Computed values

LaYIr₄ (F4̄3m, No. 216); GGA-PBEsol (remark: doubtful: the average over energy may be far from the value at the Fermi level itself, and can even change the other way); density of states within about 0.2 eV of the Fermi energy 0.650 states/eV per atom